compound  system  method  remark  bond length O-Hf [Å]  bond length O-Ti (to the adsorbate) [Å]
HfO2 (amorphous, 6.7 surface OH per nm²)  surface O atom (bonded to Hf, and to Ti of the adsorbate; 0.1 Å below the adsorbate-free surface's top heavy atom) beside the adsorbed product of the step O-H* + Ti(OiPr)4 → O-Ti(OiPr)3* + iPrOH, coverage = 0.84/nm2  r²SCAN+rVV10  one small patch, and a learned potential made the glass; the product may have lower forms  2.04  1.75